formula	space group	case	theory	remark	result
greenockite (CdS)	-	Hf-for-Cd substitution (Hf$_\text{Cd}$), in the growth that favours it most, with chemical potentials relative to the elements of -2.27 eV for Hf and 0 eV for Cd	r2SCAN+rVV10 with HSE06 band edges + a hydrogenic model with r2SCAN's band mass	not converged with the cell's size; not checked against measurements	E$_f$(q = +1, E$_F$ = E$_{VBM}$) 0.14 eV
monoclinic HfO2	P21/c	B on Hf's site, charge 0, spin 1/2, about C1 symmetry, nucleus: O with 3 Hf at 2.05 to 2.10 Å, 2.83 Å from the atom with the most spin	HSE06	-	p contribution to the site's PAW-sphere spin magnetisation 0.010 electrons
monoclinic P21/c phase of HfO$_2$ with 6.25 cat.% Al, a compensating O-vacancy site fraction of 1.56% and an uncompensated one of 3.12%	-	stress-free, one quasi-random Hf30Al2O61 cell	r2SCAN+rVV10	not checked against measurements	pseudocubic short-axis length 5.090 Å; length of the middle pseudocubic axis 5.136 Å; pseudocubic long-axis length 5.249 Å
amorphous In2O3	-	In atom (bonded to 6 O; 3.25 Å from the defect) at interstitial H (charge -1; as H on metal; nearest metals In at 1.9 Å, In at 2.0 Å, In at 2.9 Å, In at 3.0 Å and In at 3.2 Å)	r²SCAN	not checked against measurements; a learned potential made the glass; usually not the lowest form at this charge; without the cell's charged background, about 0.2 eV higher per unit of positive charge; with the core hole its sign may differ	initial-state contribution to the In 1s binding energy shift from the average over In atoms in the defect-free film -0.10 eV; initial-state ΔBE(In 1s) vs. the same atom without the defect -0.11 eV
MnCl2(10-14)	-	reaction Mn* + NH3(g) → Mn(NH3)* at a top Mn atom (originally bonded to 5 Cl), 1.58 nm² cell	r2SCAN+rVV10	not checked against measurements	reaction energy of the ligand's uptake -1.08 eV
In-Ga-Zn oxide (amorphous, 1:1:2 metal atomic ratio)	-	Zn atom (bonded to 4 O at 1.89 to 2.02 Å), defect-free, quenched sample 1	LAK on r2SCAN geometries	such values missed their lab check; a learned potential made the glass	⁶⁷Zn NMR quadrupolar coupling parameter C_Q -15.5 MHz
clean cobalt (0001) surface	-	reaction EtOH → C2H5O* + H* (by C-H scission; EtOH = ethanol), 0.84 nm² cell	RPBE//r2SCAN+rVV10	r2SCAN+rVV10 missed its lab check on barriers	barrier height measured from the adsorbed state 1.17 eV; saddle-point energy relative to the isolated reactants 1.26 eV
gaseous GeMe2Cl2	-	name: dichlorodimethylgermane	ωB97M-V//ωB97X-D3(BJ)	not checked against measurements	VIE 10.68 eV; first adiabatic ionization energy 10.09 eV; adiabatic electron affinity 0.65 eV; anion VDE 2.69 eV